Simulation summary

Si dangling bond (two C, one N back bonds) with the Si exchanged for As, near the nitrided SiO2–4H-SiC(11-20) interface, Δz = 0.7 Å into 4H-SiC from interface 2 by HISS (remark: one site in one model; one charge is only metastable; the same calculation in HSE06 missed its lab check) → thermodynamic transition level ε(0/-1) relative to the 4H-SiC valence band maximum 4.46 eV, thermodynamic transition level ε(0/-2) relative to the 4H-SiC valence band maximum 4.34 eV, thermodynamic transition level ε(-1/-2) relative to the 4H-SiC valence band maximum 4.23 eV